{"compound": "amorphous InGaZnO4 (cooled at 3 K/ps)", "system": "In atom (bonded to 6 O at 2.15 to 2.34 Å), defect-free, quenched sample 4", "method": "LAK on r2SCAN geometries", "remark": "such values missed their lab check, which had only other elements; a learned potential made the glass; the sign means little, as η is near 1", "quadrupole coupling C_Q of ¹¹⁵In [MHz]": 110}